Computed values

AlAu (space group P21/m), N at a vacancy of Au near Au on Al's site, replacing one 2e Al atom whose nearest neighbor is Au at 2.61 Å, cell with β = 92° by RPBE (remark: not checked against measurements; may depend on the cell's size) → formation energy relative to that of interstitial N next to a vacancy of Al, vacancy on the 2e Al site whose nearest neighbor is Au at 2.61 Å -0.98 eV